Calculated properties

With LAK on r2SCAN geometries, we obtain for an O atom (bonded to 1 In, 1 Ga and 1 Zn; to 1 In, 1 Ga and 2 Zn without the defect; 2.58 Å from the defect) at an O vacancy holding one H (charge -1; as H on metal; the missing O was bonded to 3 In and 1 Zn; nearest metals In at 2.1 Å, Zn at 2.3 Å, In at 2.5 Å, In at 2.8 Å and Ga at 3.0 Å) in InGaZnO4 (amorphous) (remark: such values missed their lab check; a learned potential made the glass; it may ionize in a larger cell; metals trap two of the electrons, and in HSE06 such forms are almost never as stable as charge +1; includes a lasting rearrangement of the glass) a ¹⁷O quadrupole coupling C_Q (eQV_zz/h) of 4.81 MHz.